Simulation summary

compound  symmetry  functional  result
Hf3 N1 Ta1  Pmn2_1  DFT-r2SCAN  ħω_p 2.73 eV; √⟨v_F²⟩ 2.97 ×10⁵ m/s; resistivity–mean free path product (ρλ) 20.4 ×10⁻¹⁶ Ω m²; minimum plasma energy ħω_p 1.43 eV; largest intraband plasma frequency 3.30 eV; figure of merit ρλ along the optimal transport axis 14.5 ×10⁻¹⁶ Ω m²
RaCdOTe  P63mc  r²SCAN+rVV10  valence-band separation Ev1 − Ev2 0.00 eV